Si$_{3}$Ge (P-4m2 phase) in which phosphorus substitutes for 1.04% of the silicon (3.8×10²⁰ P atoms per cubic centimeter), ordered alloy, supercell with periodic neutral dopants, site neighbouring 4 Si, lattice constants from r2SCAN for the undoped host, -42m site, no spin-orbit by HSE06 on r2SCAN geometries (remark: not checked against measurements) → theoretical forbidden energy gap of the dopant-free host 0.905 eV
BP (F-43m) with Be replacing 1.56% of the B atoms (6.7×10²⁰ cm⁻³), without spin-orbit coupling, periodic arrangement of neutral dopant atoms, undoped bulk r2SCAN cell dimensions by r²SCAN (remark: not checked against measurements) → theoretical forbidden energy gap of the dopant-free host 1.411 eV